Computed values

crystal & space group & theory & cell volume per atom [Å³/atom] \\
\hline
AuSnTe & Pca21 & r2SCAN+rVV10 & 25.8 \\
YZrAu & P21/m & r2SCAN meta-GGA & 24.0 \\
NaTlPu2Cl8 & P2/m & r2SCAN+U & 31.9 \\
RbNaAsH & P3m1 & r2SCAN+rVV10 & 25.9 \\